Simulation summary

GdFe4Ga8 (I4/mmm) by r²SCAN (remark: the magnetic order is undecided) -> largest site-resolved magnetic moment 7.14 Bohr magnetons, saturation magnetization 0.10 T, magnitude of the spin polarisation of the Fermi-level density of states 37 %, energy advantage of parallel spin alignment over the best alternative arrangement -9 meV per magnetic atom